DFT results

formula & symmetry & functional & ΔHf [eV atom⁻¹] \\
\hline
B1 In1 Se5 Sn1 & P1̄, triclinic & r2SCAN+rVV10 & -0.40 \\
Al1 In1 S1 Se2 & Pnma, orthorhombic & r2SCAN+rVV10 & -0.89 \\
aluminum orthoborate (AlBO₃) & C2/c, monoclinic & PBE0 & -2.80 \\
B2 Ga1 O6 Y1 & C2, monoclinic & r2SCAN+rVV10 & -2.80 \\